1. gaseous AlMe2(NMe2), name: (dimethylamido)dimethylaluminium: r²SCAN-D4//ωB97X-D3(BJ) (remark: this method's mean absolute error is over its lab check's limit) vertical ionization energy 7.94 eV
2. hydroxylated monoclinic ZrO2(-111), with 4.5 bridging OH per nm², surface Zr atom (bonded to 6 O, and to N of the adsorbate; 1.5 Å below the adsorbate-free surface's top heavy atom; one of 2 alike) beside the adsorbed product of the step O-H* + Zr(NEtMe)4 → O-Zr(NEtMe)3* + HNEtMe, coverage 0.75 per nm²: r²SCAN+rVV10 (remark: the product may have lower forms) shortest bond length Zr-O 2.08 Å, longest bond length Zr-O 2.31 Å, bond length Zr-N (to the adsorbate) 2.55 Å
3. tetragonal perovskite TiBaO3, In substituting for Ti: r2SCAN (remark: the perfect host is probably unstable at 0 K; this charge state isn't settled) distance from the In atom to its nearest neighbour, O (charge 0) 2.11 Å, displacement of the In atom from the lattice site (charge 0) 0.09 Å
4. Mo (space group Im-3m), Sb on Mo's site: PBEsol (remark: this method missed its lab check) change in formation energy at a hydrostatic volume change of -1.5% 94 meV, change in formation energy at a hydrostatic volume change of +1.5% -95 meV, change in formation energy at -2% biaxial strain in the (110) plane 138 meV, change in formation energy at +2% biaxial strain in the (110) plane -138 meV, change in formation energy at -1% strain under uniaxial stress along [100] 25 meV, change in formation energy at +1% strain under uniaxial stress along [100] -36 meV
5. CH3 adsorbed on Si-terminated ZrSi2(021) (axes c < a < b): rev-vdW-DF2 zero-point energy change on adsorption 0.15 eV, net Bader charge on the adsorbate -0.67 e, work function change on adsorption (one adsorbate per 0.92 nm²) -0.37 eV, highest harmonic wavenumber of the adsorbate 3025 cm-1
6. TaN (space group P-6m2), WC-type structure, in shear on (0001) along [2-1-10], other stresses relaxed: r2SCAN (remark: past the first instability in r2SCAN) strain normal to the plane (at 17.5% shear strain) 1.4 %, strain normal to the plane (at 21% shear strain) 2.0 %, strain normal to the plane (at 24.5% shear strain) 2.6 %, strain normal to the plane (at 28% shear strain) 3.2 %, strain normal to the plane (at 31.5% shear strain) 3.7 %
7. dissociation of adsorbed CpH into adsorbed Cp and H on the Al-terminated Al3Ti(110) surface: harmonic transition-state theory on RPBE//rev-vdW-DF2 (remark: a lower minimum than the products' lies just after the saddle) log10 of the backward rate constant in s⁻¹ (300 °C, per site at unit coverages) 6.2
8. a-Al2O3 with an OH site density of 7.2 sites/nm², reaction O-[C3H9Si]* + MoF6 → O-MoF5* + [C3H9Si]F at a full inhibitor layer of (dimethylamino)trimethylsilane (bound by SiMe3(NMe2) + H* → SiC3H9* + C2H7N; 2.7 per nm²), less one molecule per cell,, 1.11 nm² cell, gas at 10 Pa: transition-state theory on optB88-vdW//r²SCAN+rVV10 (remark: not checked against measurements; an unconfirmed saddle; one patch of a glass that a learned potential made; the slab has a lower form; with estimated vibrations) log10 of the net rate per site in s⁻¹, ignoring competing reactions (250 °C) -2.3, log10 of the net rate per site in s⁻¹, ignoring competing reactions (400 °C) -2.0, log10 of the net rate per site in s⁻¹, ignoring competing reactions (550 °C) -1.7